{"compound": "ordered W₀.₇₅Mo₀.₂₅Se₁.₅Te₀.₅", "space_group": "Pmm2, #25", "system": "I atom occupying a Te lattice site (ITe), 1 in 4", "method": "DFT (LDA)", "remark": "doubtful: it includes the strain energy of another functional's geometry", "energy of substitution [eV]": 0.67}
{"compound": "Sn₉La₂Mg", "space_group": "P4/mmm, #123", "system": "Pb atom occupying a Sn lattice site (PbSn) (site 3 of 4), 1 in 18", "method": "DFT (r2SCAN)", "energy of substitution [eV]": 0.03}